DFT results

Fe4CoAl [P4/mmm] / DFT (PBEsol) / DOS near E$_F$ (about ±0.4 eV): 1.120 states/eV per atom / electron spin polarization in an energy window around E$_F$: 20.51 % / maximum spin magnetic moment on a single atom: 2.411 μ_B
SrIrBN [P4/nmm], substitutional P on the N site, site fraction 1/8 / vdW-DF-C09 / DOS near E$_F$ (about ±0.4 eV): 0.495 states/eV per atom
Ru$_2$CoAl$_3$ [P4/mmm], neutral vacant Al site (8-fold site), periodic cell with 24 atoms / DFT (r2SCAN) / DOS near E$_F$ (about ±0.4 eV): 0.793 states/eV per atom
MgNi3 [P-4m2], neutral Mg-on-Ni antisite (16-fold site), 24-atom cell / hybrid DFT (HSE06) / DOS near E$_F$ (about ±0.4 eV): 0.608 states/eV per atom
BaMnP [P4/nmm], substitutional Se on the P site, site fraction 1/8 / HISS / DOS near E$_F$ (about ±0.4 eV): 0.289 states/eV per atom / electron spin polarization in an energy window around E$_F$: -28.83 % / M$_{tot}$ per cell: 33.06 μ_B / maximum spin magnetic moment on a single atom: 4.394 μ_B
HfCo$_4$Ag [F-43m], substitutional Pb on the Ag site, site fraction 1/4 / vdW-DF-cx / DOS near E$_F$ (about ±0.4 eV): 1.296 states/eV per atom / electron spin polarization in an energy window around E$_F$: -54.29 % / M$_{tot}$ per cell: 17.54 μ_B / maximum spin magnetic moment on a single atom: 1.231 μ_B
4Hb-tantalum(IV) selenide [P6$_3$/mmc], substitutional N on the Se site (site 1 of 2), site fraction 1/24 / rVV10 / DOS near E$_F$ (about ±0.4 eV): 0.581 states/eV per atom
Y$_2$Rh$_5$P$_2$ [P4/mmm] / hybrid DFT (HSE06) / DOS near E$_F$ (about ±0.4 eV): 0.343 states/eV per atom
V$_2$Rh$_9$Al [P4/mmm], neutral Rh-on-vanadium antisite defect, periodic cell with 48 atoms / DFT (PBEsol) / DOS near E$_F$ (about ±0.4 eV): 0.867 states/eV per atom
HfAuAg [I4mm], neutral vacant Ag site, periodic cell with 27 atoms / DFT (PBEsol) / DOS near E$_F$ (about ±0.4 eV): 0.491 states/eV per atom
LaYBi [P4/nmm] / DFT (r2SCAN) / DOS near E$_F$ (about ±0.4 eV): 0.884 states/eV per atom
RhPtNiAl$_3$ [P4mm], neutral N in an interstitial position, periodic cell with 24 atoms / DFT (r2SCAN) / DOS near E$_F$ (about ±0.4 eV): 0.331 states/eV per atom
HfZr7N8 [C2/m], F substituting for N (site 4 of 4), 1 in 24 / HSE12 / DOS near E$_F$ (about ±0.4 eV): 0.268 states/eV per atom
W$_2$Mo$_2$GeSi$_7$ [Cm], neutral vacant W site (next to 2 Ge and 8 Si), periodic cell with 36 atoms / DFT (r2SCAN) / DOS near E$_F$ (about ±0.4 eV): 0.122 states/eV per atom
copper (Cu) / PBEsol+SOC / DOS near E$_F$ (about ±0.4 eV): 0.295 states/eV per atom
ZrMoAl$_6$ [P4/mmm], substitutional Nb on the Zr site, site fraction 1/4 / DFT (PBEsol) / DOS near E$_F$ (about ±0.4 eV): 0.390 states/eV per atom
Sc$_2$Ir$_5$B$_2$Si [P4/mbm] / r2SCAN+SOC / DOS near E$_F$ (about ±0.4 eV): 0.245 states/eV per atom
In$_4$Ga$_2$N$_5$As [P1], neutral interstitial Ga, periodic cell with 24 atoms / DFT (PBEsol) (remark: doubtful: a label or description may not fit the structure that was computed) / DOS near E$_F$ (about ±0.4 eV): 0.164 states/eV per atom
Pd12CuSn3 [P4/mmm], Ge substituting for Sn (site 1 of 2), 1 in 6 / DFT (PBEsol) / DOS near E$_F$ (about ±0.4 eV): 0.674 states/eV per atom
Sr$_2$Pt$_4$Zn$_3$Ga [C222], substitutional Al on the Zn site (4-fold site), site fraction 1/9 / hybrid DFT (HSE06) / DOS near E$_F$ (about ±0.4 eV): 0.289 states/eV per atom
BaSr$_2$AlO [Pmmm] / DFT (r2SCAN) / DOS near E$_F$ (about ±0.4 eV): 0.665 states/eV per atom
Pd$_2$CuIn [P3m1], substitutional Li on the Pd site (next to 3 In and 9 Pd), 25% Li doping / DFT (PBEsol) / DOS near E$_F$ (about ±0.4 eV): 0.488 states/eV per atom
TaAl$_7$ [Fm-3m], substitutional Pb on the Al site (next to 10 Al and 2 Ta), site fraction 1/56 / WC / DOS near E$_F$ (about ±0.4 eV): 0.598 states/eV per atom
BaMg$_6$Ag$_2$Au$_2$ [Amm2] / DFT (PBEsol) / DOS near E$_F$ (about ±0.4 eV): 0.510 states/eV per atom / alloy formation enthalpy from the P-6m2 parent compounds BaMg$_6$Ag$_4$ and BaMg$_6$Au$_4$: -11.55 meV atom⁻¹
HfMn2Al4 [I4/mmm] / rVV10 / DOS near E$_F$ (about ±0.4 eV): 0.698 states/eV per atom / electron spin polarization in an energy window around E$_F$: 10.05 % / maximum spin magnetic moment on a single atom: 2.169 μ_B / magnetocrystalline anisotropy energy (positive for an easy axis): 0.036 meV atom⁻¹ / K$_{MCA}$ (> 0 for an easy axis): 0.380 MJ/m³ / m$_L$ (most magnetic element): 0.062 μ_B
Hf$_2$CrN$_3$ [P-3m1] / r2SCAN+rVV10 / DOS near E$_F$ (about ±0.4 eV): 0.276 states/eV per atom / electron spin polarization in an energy window around E$_F$: -21.56 % / maximum spin magnetic moment on a single atom: 2.218 μ_B
TiP4 [C2/c] / AM05 / DOS near E$_F$ (about ±0.4 eV): 0.525 states/eV per atom
YRu$_4$P$_2$ [P4$_2$/mnm], substitutional Fe on the Ru site, site fraction 1/16 / hybrid DFT (HSE06) / DOS near E$_F$ (about ±0.4 eV): 0.442 states/eV per atom / electron spin polarization in an energy window around E$_F$: -6.14 % / M$_{tot}$ per cell: 5.937 μ_B / maximum spin magnetic moment on a single atom: 3.392 μ_B
RuPt$_2$NiAl$_4$ [I4/mmm], substitutional Ag on the Ni site, site fraction 1/4 / SOGGA / DOS near E$_F$ (about ±0.4 eV): 0.331 states/eV per atom
MoPd$_6$Zn [P4/mmm], neutral vacant Mo site, periodic cell with 32 atoms / DFT (r2SCAN) / DOS near E$_F$ (about ±0.4 eV): 0.747 states/eV per atom
MnPtRhPd$_6$ [Cm] / mBEEF (remark: not the ground state) / DOS near E$_F$ (about ±0.4 eV): 1.110 states/eV per atom / electron spin polarization in an energy window around E$_F$: 1.62 % / maximum spin magnetic moment on a single atom: 4.172 μ_B
RbPd$_2$F$_5$ [Imma], neutral vacant Pd site (4-fold site), periodic cell with 32 atoms / DFT (r2SCAN) / DOS near E$_F$ (about ±0.4 eV): 0.249 states/eV per atom